Simulation summary

FeP$_{4}$Si$_{4}$(100) surface (P1), Si-terminated, with P, Si and Fe beneath and, on the other side, P-terminated, with SiP beneath
functional: DFT-r2SCAN
mean surface energy γ: 1.42 J/m^2
directionally averaged mean tensile surface stress f: 1.5 N/m

Pb3SnTe4 (P4/mmm), (001) surface, ending in SnTe over PbTe and, on the other side, ending in PbTe over PbTe and PbTe
functional: r²SCAN+rVV10
mean surface energy γ: 0.34 J/m^2
directionally averaged mean tensile surface stress f: 0.0 N/m

Ba3Ru2O7 (I4/mmm), (103) surface, ending in O over Ba and RuO and, on the other side, ending in O over RuO
functional: DFT-r2SCAN
mean surface energy γ: 1.24 J/m^2
directionally averaged mean tensile surface stress f: 0.4 N/m

Ga$_{3}$MnNi$_{4}$(10$\bar{1}$1) surface (R$\bar{3}$m), terminated by half a layer of Ga, with Ni, Ga, Ni and Ga beneath and, on the other side, terminated by half a layer of Ga, with Ni and Mn beneath
functional: DFT-r2SCAN
mean surface energy γ: 1.86 J/m^2
directionally averaged mean tensile surface stress f: 2.4 N/m